Simulation summary

Task: estimate the B3LYP-D4/C-PCM with no outer waters result for aqueous [Zr(C6H5O7)(OH)2(H2O)2]⁻ (capped octahedral, singlet, ligand bound by 1 alcohol O and 2 carboxyl O, protonated at carboxyl O; ligand, in any protonation state: citrate).
Answer: longest Zr–O(H2O) bond 2.360 Å